Calculated properties

formula; case; functional; remark; out-of-plane position relative to the sheet centre plane [Å]
one W atom on free-standing monolayer 1H-WS2 with one S vacancy in the upper face; where it lands from below; r2SCAN+rVV10; this method missed its lab check; -1.43